DFT results

## SbI4 [Imma]
PBE+D3(BJ) results
V/N: 38.4 Å^3/atom

## orthorhombic Ag₅CuIn₂ [Pmm2]
PET-MAD-S 1.6 (machine-learned potential) results
V/N: 17.6 Å^3/atom

## monoclinic ordered Si₀.₅Ge₀.₅ [Cm], applied [001]–[010] shear of +0.75%
SevenNet-0 (machine-learned potential) results
E_strained − E_unstrained: 0.110 meV/atom
stress in shear: 0.213 GPa

## C40 CrSi₂
GW (G0W0 from PBE) results
theoretical bandgap energy: 0.43 eV
experiment: band gap 0.35 eV (C40 hexagonal, indirect)

## trigonal MgCd₂Zn₅S₈ [P3m1], in the MgCd₂Zn₅Se₈ lattice
PBE results
theoretical minimum vertical band gap: 1.167 eV

## AlGa3P4 [P-43m]
PBE0 results
theoretical bandgap energy: 2.89 eV

## rhombohedral Ti₄HfCN₄ [R3m], -0.75% equibiaxial strain in (0001)
PBEsol results
unit-cell parameter a: 3.015 Å
unit cell dimension c: 37.24 Å
mass per unit volume: 7.443 g/cm^3
mean nearest-neighbour (NN) spacing: 2.127 Å
shortest center-to-vertex distance in the Hf coordination polyhedron: 2.185 Å
longest Hf–X distance (X = first-shell neighbor): 2.192 Å

## WNbC2 [P4/mmm]
PBEsol results
elastic stiffness constant C13: 149.5 GPa
elastic stiffness constant C33: 782.6 GPa
elastic stiffness constant C44: 163.2 GPa
VRH Poisson's ratio: 0.258
longitudinal sound velocity vl (polycrystalline): 7.313 km/s
vt (polycrystal): 4.178 km/s

## MgZn3S3Te [P3m1], +3% uniaxial strain along [11-20]
PBEsol results
V/N: 22.4 Å^3/atom

## tetragonal Mn₃Fe₂Ni₅ [P4/mmm], +1.5% equibiaxial strain in (001)
PBEsol results
N(E) within ~0.2 eV of EF: 0.883 states/eV per atom
spin polarization near the Fermi level: -56.67 %
largest on-site spin moment: 3.532 μB

## tetragonal ordered Sc₀.₅In₀.₅N [P4/mmm]
PBE results
ΔEf: -0.73 eV/atom

## orthorhombic ordered Hf₀.₂₅Ti₀.₇₅O₂ [C222]
PBEsol results
V/N: 12.0 Å^3/atom